Calculated properties

compound; system; theory; remark; diffuseness 1 - p of electron scattering (share of drift momentum lost, 0 if specular); added resistivity times thickness per surface of a thick film (averaged over current directions) [μΩ cm nm]; added resistivity times thickness per surface of a thick film (current along [001]) [μΩ cm nm]; added resistivity times thickness per surface of a thick film (current along [1-10]) [μΩ cm nm]
CsCl-type RhAl with its (110) face coated by a thin layer of melt-quenched TaN; 44×10¹⁸ atoms/m² layer, arithmetic mean of 2 samples, lateral supercell area 100 Å²; LAK + Boltzmann transport; "the same calculation in r2SCAN missed its lab check on pure metals; a learned potential made the layer; a wider cell would probably scatter more"; 0.522; 15.28; 17.86; 12.89